Calculated properties

[r2SCAN] Sr4Pd2Pt in R-3m: imaginary part of the interband dielectric function at 3 eV = 6.9, imaginary part of the interband dielectric function at 5 eV = 3.6
[r2SCAN] AgZnGa4 in P2/c: imaginary part of the interband dielectric function at 3 eV = 12, imaginary part of the interband dielectric function at 5 eV = 2.5
[r2SCAN] CaPd4Ag in F-43m: imaginary part of the interband dielectric function at 0.5 eV = 104, imaginary part of the interband dielectric function at 0.75 eV = 55, imaginary part of the interband dielectric function at 1 eV = 38, imaginary part of the interband dielectric function at 1.25 eV = 23, imaginary part of the interband dielectric function at 1.5 eV = 19, imaginary part of the interband dielectric function at 2 eV = 14
[r2SCAN] Cs3RbTl2F9 in P-3m1: imaginary part of the interband dielectric function at 3 eV = 0.00, imaginary part of the interband dielectric function at 5 eV = 1.6
[r2SCAN] La2RhZn3Ge4 in P-4m2: imaginary part of the interband dielectric function at 3 eV = 11, imaginary part of the interband dielectric function at 5 eV = 9.3
[r2SCAN] Mg2Ir5CuB2 in P4/mbm: imaginary part of the interband dielectric function at 3 eV = 12, imaginary part of the interband dielectric function at 5 eV = 8.3
[r2SCAN] MgCoAl5 in P4/mmm: imaginary part of the interband dielectric function at 3 eV = 22, imaginary part of the interband dielectric function at 5 eV = 5.5
[r2SCAN] NiCu3 in Fm-3m: imaginary part of the interband dielectric function at 0.5 eV = 45, imaginary part of the interband dielectric function at 0.75 eV = 26, imaginary part of the interband dielectric function at 1 eV = 28, imaginary part of the interband dielectric function at 1.25 eV = 31, imaginary part of the interband dielectric function at 1.5 eV = 23, imaginary part of the interband dielectric function at 2 eV = 17